DFT results

C24H30Co2N4O16 in P-1, triclinic | r2SCAN+rVV10 | formation enthalpy: -0.55 eV atom⁻¹
FrBiTe2 in R-3m, rhombohedral | r2SCAN+rVV10 | formation enthalpy: -0.70 eV atom⁻¹
YCo2GeB in I4mm | r²SCAN | formation enthalpy: -0.47 eV atom⁻¹
Mg8B5N10I in Imma, orthorhombic | r²SCAN | formation enthalpy: -1.12 eV atom⁻¹
Ba2EuCl7 in P21/c, monoclinic | r2SCAN+rVV10 | formation enthalpy: -2.77 eV atom⁻¹
ordered Zr0.5Ti0.5Pd3 in P4/mmm, tetragonal | r²SCAN | formation enthalpy: -0.73 eV atom⁻¹
GdV2Al20 in Fd-3m, cubic | r²SCAN | formation enthalpy: -0.21 eV atom⁻¹
K4Zn2SnSi in Amm2, orthorhombic | r²SCAN | formation enthalpy: -0.17 eV atom⁻¹